Simulation summary

1. Li2HgGeSe4 [Pna21]: r2SCAN+rVV10 formation enthalpy -0.75 eV atom⁻¹
2. MoBe2 [Fd-3m]: DFT-PBEsol formation enthalpy -0.31 eV atom⁻¹
3. cubic CaGeO3 perovskite [Pm-3m]: r2SCAN+rVV10 formation enthalpy -2.50 eV atom⁻¹ [expt.: CaGeO3 (triclinic, P-1): formation enthalpy = -1285.3 kJ/mol (298 K)]
4. Pa3Si [Pm-3m]: DFT-r2SCAN formation enthalpy -0.32 eV atom⁻¹
5. TaMo4Si [P42/mmc]: DFT-r2SCAN formation enthalpy -0.17 eV atom⁻¹
6. Ta18As5Se4 [P4/nmm]: r2SCAN+rVV10 formation enthalpy -0.49 eV atom⁻¹
7. Pd2GaGe [P21]: DFT-r2SCAN formation enthalpy -0.47 eV atom⁻¹
8. Be3TaN3 [P63/mmc]: DFT-r2SCAN formation enthalpy -1.22 eV atom⁻¹
9. Li4SrSb2 [R-3m]: HSE06+D3 formation enthalpy -0.95 eV atom⁻¹
10. Co5Ga2Ge2 [R-3m]: DFT-r2SCAN formation enthalpy -0.03 eV atom⁻¹
11. CdGaSbS [R3m]: r2SCAN+rVV10 formation enthalpy -0.48 eV atom⁻¹
12. Nb12Al4SiC6P [P-6]: DFT-r2SCAN formation enthalpy -0.60 eV atom⁻¹
13. Y4NiV3O16 [C222]: r2SCAN+U formation enthalpy -2.83 eV atom⁻¹
14. LiNb2S4 [Pnnm]: r2SCAN+rVV10 formation enthalpy -1.43 eV atom⁻¹
15. ZnSe (zinc selenide) [Pbam]: r2SCAN+rVV10 formation enthalpy -0.81 eV atom⁻¹ [expt.: ZnSe (α, F-43m): formation enthalpy = -157.8 kJ/mol (298.15 K, second-law evaluation, uncertainty 13, torsion-effusion vapour pressure)]
16. RbCu2VSe2S2 [Ama2]: DFT-r2SCAN formation enthalpy -0.92 eV atom⁻¹
17. CsInB2N2 [P-6m2]: r2SCAN+rVV10 formation enthalpy -0.96 eV atom⁻¹
18. Cs(H2S)(SeH) [Pnma]: DFT-HSE06 formation enthalpy -0.49 eV atom⁻¹
19. Ag3MgAlSiO6 [P-6c2]: DFT-r2SCAN formation enthalpy -2.02 eV atom⁻¹
20. Co3Al2Ge4 [P-3m1]: DFT-r2SCAN formation enthalpy -0.11 eV atom⁻¹
21. Ag2GaO3 [C2/m]: DFT-r2SCAN formation enthalpy -0.95 eV atom⁻¹
22. Tl2CaSe2 [R-3m]: rev-vdW-DF2 formation enthalpy -1.04 eV atom⁻¹
23. Ni4GeP [Pnma]: DFT-r2SCAN formation enthalpy -0.40 eV atom⁻¹
24. Pt3Sn5 [I4/m]: DFT-r2SCAN formation enthalpy -0.31 eV atom⁻¹